Simulation summary

PBE gives PtNiSi2 in Pmn21 (strained +2.25% in shear between [010] and [100]) an average nearest-neighbor distance of 2.362 Å, a minimum distance from Pt to its nearest neighbors of 2.362 Å and a d_max from Pt to its first coordination shell of 2.837 Å.
r²SCAN+D3(BJ) gives NaGaS2 in P-6m2 (keeping the InGaS2 lattice) an average nearest-neighbor distance of 2.451 Å and an average nearest-neighbor distance at the 4-coordinate Na site of 2.727 Å.
PBEsol predicts that SbBiN2O in Cc (+5.4% shear strain between [010] and [001]) has an average nearest-neighbor distance of 2.116 Å, a minimum distance from N to its nearest neighbors of 2.100 Å and a d_max from N to its first coordination shell of 2.558 Å.
PBEsol gives a two-dimensional structure of TaMo2S4TeSe an average nearest-neighbor distance of 2.451 Å, a vertical distance between the top and bottom atoms of 3.814 Å, a lattice parameter a of 3.188 Å, a b-axis length of 16.96 Å and an average nearest-neighbor distance at the 4-coordinate Ta site of 2.420 Å.
r2SCAN predicts that Rb2AgTaS4 in Fddd (keeping the Cs2AgTaS4 lattice) has an average nearest-neighbor distance of 2.649 Å and an average nearest-neighbor distance at the 8-coordinate Rb site of 3.739 Å.
PBEsol gives GeSb2Te4 in R-3m (+1.5% biaxial strain in the (10-10) plane, other dimensions held) an average nearest-neighbor distance of 2.985 Å, a minimum distance from Sb to its nearest neighbors of 3.010 Å and a d_max from Sb to its first coordination shell of 3.196 Å.
PBEsol gives RhCuAl in Pmmm (on the lattice of CoCuAl) an average nearest-neighbor distance of 2.369 Å and an average nearest-neighbor distance at the 10-coordinate Rh site of 2.571 Å.
PBE predicts that rhombohedral Sb in R-3m (+2.4% uniaxial strain along [0001], other dimensions held) has an average nearest-neighbor distance of 2.947 Å, a minimum distance from Sb to its nearest neighbors of 2.947 Å and a d_max from Sb to its first coordination shell of 2.947 Å.
r2SCAN predicts that Al2TaVO8 in P2 (on the lattice of Al2TaNbO8) has an average nearest-neighbor distance of 1.864 Å and an average nearest-neighbor distance at the 6-coordinate V site of 1.928 Å.
PBEsol predicts that a two-dimensional structure of TaSe2 (tantalum diselenide) has an average nearest-neighbor distance of 2.585 Å, a vertical distance between the top and bottom atoms of 3.337 Å, a lattice parameter a of 3.419 Å and an average nearest-neighbor distance at the 6-coordinate Ta site of 2.585 Å.
PBEsol predicts that a two-dimensional structure of AgCrP2Se6 (uniaxially strained in-plane by +3.6%, normal to a shortest lattice vector, remaining dimensions unchanged) has an average nearest-neighbor distance of 2.313 Å, a vertical distance between the top and bottom atoms of 3.318 Å, a minimum distance from Cr to its nearest neighbors of 2.523 Å and a d_max from Cr to its first coordination shell of 2.540 Å.
PBE gives a two-dimensional structure of MoSe2 (molybdenum diselenide) (-1% equibiaxial in-plane strain) an average nearest-neighbor distance of 2.534 Å, a vertical distance between the top and bottom atoms of 3.362 Å, a minimum distance from Se to its nearest neighbors of 2.534 Å and a d_max from Se to its first coordination shell of 2.534 Å.
r2SCAN predicts that glaserite-type K3NaSe2O8 (ε = +3% along [1-100], all other strain components zero) has an average nearest-neighbor distance of 1.918 Å, a minimum distance from Na to its nearest neighbors of 2.361 Å and a d_max from Na to its first coordination shell of 2.436 Å.
PBEsol predicts that In2SbAs in P-4m2 has an average nearest-neighbor distance of 2.703 Å, a lattice parameter a of 4.462 Å, a c of 6.305 Å and an average nearest-neighbor distance at the 4-coordinate In site of 2.733 Å.
PBE+D3(BJ) predicts that rhombohedral antimony triiodide in R-3 (ε_biax = +3% in the (0001) plane, all other strains zero) has an average nearest-neighbor distance of 3.019 Å, a minimum distance from Sb to its nearest neighbors of 3.019 Å and a d_max from Sb to its first coordination shell of 3.080 Å.
PBE gives Zn3S2Se in P3m1 (ε_biax = +2.4% in the (11-20) plane, all other strains zero) an average nearest-neighbor distance of 2.415 Å, a minimum distance from Se to its nearest neighbors of 2.471 Å and a d_max from Se to its first coordination shell of 2.532 Å.
PBEsol gives a sheet of SnI2 (on the lattice of PbI2) an average nearest-neighbor distance of 3.175 Å, a vertical distance between the top and bottom atoms of 3.593 Å and an average nearest-neighbor distance at the 6-coordinate Sn site of 3.175 Å.
PBEsol gives Li2AuGe in F-43m (ε = +1.6% along [001], all other strain components zero) an average nearest-neighbor distance of 2.675 Å, a minimum distance from Au to its nearest neighbors of 2.675 Å and a d_max from Au to its first coordination shell of 2.675 Å.
PBEsol gives ScIn2AlO6 in R3 (+2.4% biaxial strain in the (0001) plane, other dimensions held) an average nearest-neighbor distance of 2.026 Å, a minimum distance from In to its nearest neighbors of 2.135 Å and a d_max from In to its first coordination shell of 2.318 Å.
PBE gives CoNiAl2 in P4/mmm (strained +4.5% in shear between [100] and [001]) an average nearest-neighbor distance of 2.448 Å, a minimum distance from Al to its nearest neighbors of 2.443 Å and a d_max from Al to its first coordination shell of 2.898 Å.
PBEsol predicts that TeSe in P4/mmm (ε = -2.25% along [110], all other strain components zero) has an average nearest-neighbor distance of 2.897 Å, a minimum distance from Te to its nearest neighbors of 2.897 Å and a d_max from Te to its first coordination shell of 2.982 Å.
PBE predicts that MnGa4 in Im-3m (+3% uniaxial strain along [111], other dimensions held) has an average nearest-neighbor distance of 2.453 Å, a minimum distance from Mn to its nearest neighbors of 2.440 Å and a d_max from Mn to its first coordination shell of 2.505 Å.
PBE predicts that Y6ScInN8 in C2/m (strained +3.6% in shear between [001] and [010]) has an average nearest-neighbor distance of 2.372 Å, a minimum distance from N to its nearest neighbors of 2.306 Å and a d_max from N to its first coordination shell of 2.478 Å.
PBEsol predicts that Ba2NbTiO6 in P4/mmm (strained +6.75% in shear between [100] and [001]) has an average nearest-neighbor distance of 2.165 Å, a minimum distance from Ti to its nearest neighbors of 2.008 Å and a d_max from Ti to its first coordination shell of 2.018 Å.